Formula & Symmetry & Theory & Remark & Mixing energy relative to Lu$_{2}$Si$_{2}$O$_{7}$ and La$_{2}$Si$_{2}$O$_{7}$ in the P43212 structure [meV atom⁻¹] \\
\hline
Lu$_{3}$La$_{5}$Si$_{8}$O$_{28}$ & P1, #1 & AM05 & doubtful: it includes the strain energy of another functional's geometry & 17.89 \\